Computed values

| Formula | System | Method | Remark | Uncorrected OH incorporation energy at the interface, relative to the stoichiometric interface and to O2 and H2 at 0 K [eV per OH added] |
|---|---|---|---|---|
| ferroelectric o-phase (Pca21) Hf0.5Zr0.5O2 (001) layer between two grounded Ti-terminated TiN (111) contacts | 8 cation planes thick, ordered alloy, rock-salt TiN strained to fit the film, abrupt single-domain model, polarization counted from cubic fluorite, with 1/2 O added and 1/2 H added for each outermost cation at its top interface, polarized toward the top interface | PBEsol on r2SCAN+rVV10 geometries | not checked against measurements; the reference film became distorted at an interface; includes any change in the interface's reconstruction | -5.84 |
| a shorted capacitor of polar (Pca21) ZrO2 (001) between Mo(110) electrodes | 8 cation planes thick, bcc Mo strained to fit the film, abrupt single-domain model, polarization counted from cubic fluorite, with 1/2 O added and 1/2 H added for each outermost cation at its top interface, polarized toward the top interface | RPBE on r2SCAN+rVV10 geometries | not checked against measurements; includes any change in the interface's reconstruction | -3.75 |